Simulation summary

Calculations on a Ga atom (bonded to 4 O; 2.40 Å from the defect) at an O vacancy holding two H (charge +2; as one H on metal and a hydroxyl; the missing O was bonded to 3 Ga; nearest metals Ga at 1.8 Å, Ga at 2.0 Å, Ga at 2.2 Å, Ga at 3.1 Å and Zn at 3.6 Å) in amorphous Ga-Zn oxide (Ga:Zn = 5:1) with HSE06 on r²SCAN geometries (remark: such values missed their lab check; a learned potential made the glass; the sign means little, as η is near 1) yield a quadrupole coupling C_Q of ⁷¹Ga of 12.8 MHz.
Calculations on pentatitanium trisilicide (space group P63/mcm, hexagonal) (Mn5Si3-type phase, under pure shear stress on (01-10) along [0001]) with r2SCAN meta-GGA (remark: not checked against measurements) yield an engineering shear strain at the peak stress of 24.5 %.
With HSE06-D3//r²SCAN+rVV10, we obtain for adsorbed HCOOH on the clean p(2×2)-reconstructed Si0.5Ge0.5(100) surface with buckled dimers (molecular adsorption, coverage 0.82 nm⁻²) (remark: the same calculation in r2SCAN+rVV10 missed its lab check; one random arrangement of the alloy) an adsorption energy (negative if bound) of -1.17 eV.
Calculations on Sb_Al in rhombohedral LAO (space group R-3c, rhombohedral) (total magnetization (μB): 1 for q = +1, 0 for q = 0) with HISS (remark: one charge is never the lowest (negative U)) yield a mass-weighted displacement ΔQ between the charge states (+1/0) of 4.78 amu^½ Å and a largest displacement of an atom between the charge states (+1/0) of 0.48 Å.
With DFT (PBEsol), we obtain for Sb_Ga in hexagonal gallium(III) nitride (charge state +1, 1 unpaired electron) an on-site force constant of Sb (softest direction) of 20.8 eV/Å², an on-site force constant of Sb (intermediate direction) of 21.5 eV/Å² and an on-site force constant of Sb (stiffest direction) of 21.5 eV/Å².
Calculations on a metal with a share of the trapped electrons at interstitial H (charge -1; with two electrons trapped on metals) in In-Ga-O in the amorphous phase (In:Ga at. ratio 1:2) with r2SCAN meta-GGA (remark: such values missed their lab check, which had only other elements; a learned potential made the glass; some sites may ionize in a larger cell; some sites aren't minima in HSE06; most sites include a lasting rearrangement of the glass; most sites are probably less stable than at charge +1) yield a size of the quadrupole coupling C_Q of ¹¹⁵In (mean over 40 sites where that is In) of 297 MHz, a size of the quadrupole coupling C_Q of ¹¹⁵In (lowest of 40 sites where that is In) of 99 MHz, a size of the quadrupole coupling C_Q of ¹¹⁵In (highest of 40 sites where that is In) of 476 MHz, a scatter (1σ) of the size of the quadrupole coupling C_Q of ¹¹⁵In (over 40 sites where that is In) of 88 MHz, a size of the quadrupole coupling C_Q of ¹¹⁵In (mean over the 6 sites where it's bonded to 3 O) of 353 MHz and a size of the quadrupole coupling C_Q of ¹¹⁵In (mean over the 22 sites where it's bonded to 4 O) of 304 MHz.
With RPBE//rev-vdW-DF2, we obtain for the reaction Ru(CO)2* → Ru(CO)* + CO* on Ru/Si-terminated CsCl-type RuSi(110) precovered with 8.2 SiCl per nm² (surface cell area 0.97 nm²) (remark: this method puts whole depositions too far uphill; the surface itself rearranges; the layer rearranges into a higher form than its reference, and a lower one may exist; the layer rearranges into a lower form than its reference; the layer has a lower arrangement that the search missed; the search may have missed a lower arrangement of the layer; the layer is metastable) a reaction energy (each species adsorbed separately) of -2.69 eV.
Calculations on a nearest-neighbor Mg_Hf–Ta_Hf pair in HZO (space group Pc, monoclinic) (polar orthorhombic, layer-by-layer Hf/Zr ordering on (001), defect charge -1) with r2SCAN meta-GGA (remark: such values missed their lab check, which had only other elements) yield an initial-state Zr 3d binding-energy shift from the perfect crystal (one atom 3.3 Å from the defect's centre) of -0.32 eV and an initial-state Hf 4f binding-energy shift from the perfect crystal (one atom 5.4 Å from the defect's centre) of -0.32 eV.